Calculated properties

cubic lithium tantalum osmium silicide (LiTaOsSi) in F-43m
functional: hybrid DFT (HSE06)
calculated band gap Eg: 1.05 eV

monoclinic iridium platinum silicide (IrPt3Si4) in Pm
functional: DFT (r2SCAN)
Pt–Si nearest-neighbor distance: 2.39 Å
Ir–Si nearest-neighbor distance: 2.40 Å

trigonal niobium germanide (Nb10Ge7) in P-3m1
functional: DFT (r2SCAN)
DOS(EF): 0.44 per eV per atom

orthorhombic Pb4SeBr6 in Imm2
functional: r2SCAN+rVV10
energy above the ground-state hull: 28 meV per atom
E_coh: 3.14 eV per atom
ρ: 6.84 g/cc
ΔEf with SOC: -0.862 eV per atom
lab value: density 6.84 g/cm³ (orthorhombic, experimental, not from X-rays)

tetragonal calcium nickel copper silicide (Ca2Ni3CuSi4) in P-4m2
functional: DFT (r2SCAN)
ħω_p (intraband, unscreened): 5.14 eV
lowest principal unscreened plasma frequency: 3.73 eV
lowest-energy plasmon: 16.40 eV
negative of the ratio of the real to the imaginary part of the permittivity at 633 nm: 0.55
αs (opaque sample): 34 %
daylight transmission at 10 nm thickness: 41 %

K2CeMgSe4 in P2/m
functional: r2SCAN+rVV10
energy separation between the two highest valence bands: 0.09 eV

orthorhombic K2Ag2SiS4 in Fddd
functional: DFT (r2SCAN)
formation energy from the elements: -0.92 eV per atom

hexagonal intermetallic LaPt4Cu in P-6m2
functional: DFT (r2SCAN)
atomic volume: 18.1 Å3/atom